Crystal  Space group  Case  Theory  Surface energy [J/m2]
ZnCdPt2  P4/mmm, no. 123  (110) surface plane, 8.2 Å thick layer  PET-OMat-S (machine-learned potential)  1.19